Calculated properties

Task: estimate the DFT-LDA result for a free-standing 2D crystal of Te2Se [R3m] (layer count 4) (remark: doubtful).
Answer: vacuum work function 5.72 eV

Task: estimate the r2SCAN+D4 result for a neutral vacancy on the phosphorus sublattice in Rb2AsP2 [Fmmm] (30-atom cell, μi = μi(pure element)).
Answer: ΔEf 1.37 eV

Task: estimate the HSE06 hybrid DFT result for the (110) surface of MnP-type IrSi [Pnma] (9.8 Å film).
Answer: computed E_gap 0.00 eV

Q: What does HSE06 hybrid DFT give for neutral boron on the iron site in calcite-type ferric borate (40-atom cell, μi = μi(pure element)) (remark: doubtful: it includes the strain energy of another functional's geometry)?
A: The ΔEf is 1.15 eV.

Q: What does HSE06 hybrid DFT give for AgCdInSe3 [Cm]?
A: The mean atomic volume is 28.6 Å³/atom.

Task: estimate the OFR2 result for a tantalum dopant on a scandium site (next to 4 In and 8 Sc) in Sc6InGa intermetallic [P4/mmm] (1/24 substitution).
Answer: density of states within about 0.4 eV of the Fermi energy 1.331 states/eV per atom

Q: What does HSE06 hybrid DFT give for MnCoFe2Pt4Pd2Ni2 [Pm]?
A: The computed E_gap is 0.00 eV.

Task: estimate the r2SCAN meta-GGA result for Ni4Bi2Sb2As3P [P1].
Answer: mass density 8.676 g/cm^3, mean nearest-neighbour distance 2.439 Å, unit-cell parameter a 6.038 Å, b-axis length 6.039 Å, unit-cell parameter c 6.048 Å and mean As–neighbor distance (3 nearest neighbors) 2.428 Å

Q: What does HSE06 hybrid DFT give for a neutral phosphorus interstitial in Ca3BPO3 [P63/mmc] (48-atom cell, μi = μi(pure element)) (remark: doubtful: it includes the strain energy of another functional's geometry)?
A: The ΔEf is 1.51 eV.

Task: estimate the rev-vdW-DF2 result for Hf3S4Se2 [P31m] (remark: doubtful: it includes the strain energy of another functional's geometry).
Answer: ΔEf -1.67 eV atom⁻¹

Q: What does DFT (PBEsol) give for the (110) surface plane of CoPt intermetallic [P4/nmm] (t_film = 7.6 Å)?
A: The density of states within about 0.2 eV of the Fermi energy is 1.138 states/eV per atom, the spin polarization near EF is -45.43 % and the highest spin magnetic moment among all atomic sites is 1.950 μ_B.

Task: estimate the TM result for the (110) Cs3H2F surface [I4/mmm] (t_film = 12.2 Å).
Answer: E_vac − E_VBM 3.13 eV

Q: What does r2SCAN meta-GGA give for the gallium aluminum phosphide Ga2AlP3 [Pm]?
A: The unit-cell parameter a is 6.688 Å, the b-axis length is 3.863 Å and the unit-cell parameter c is 9.459 Å.

Task: estimate the HISS result for the (100) surface plane of scandium cobalt silicide Sc2Co2Si [Immm] (t_film = 7.5 Å) (remark: doubtful: it includes the strain energy of another functional's geometry).
Answer: surface energy per unit area 1.94 J/m²

Q: What does HISS+SOC give for the (100) surface plane of indium gallium antimonide InGa4Sb5 [I-4] (t_film = 14.7 Å)?
A: The computed E_gap is 1.09 eV.

Task: estimate the r2SCAN meta-GGA result for MgPb2S2Se [P3m1].
Answer: computed minimum direct energy gap 1.123 eV